First-principles data

| Formula | Case | Functional | Remark | Classical barrier to electron trapping by the defect in charge state -2, from configuration-coordinate curves [eV] | Activation barrier for capture of an electron at charge -2, Marcus model [eV] |
|---|---|---|---|---|---|
| monoclinic HfO₂ | substitutional Re on the Hf site, total magnetization (μB): 1 for q = -2, 0 for q = -3, metastable minimum for q = -2 | DFT (r2SCAN) | one charge is never the lowest (negative U); such barriers missed their lab check, and real ones can be far lower | 0.01 | 0.01 |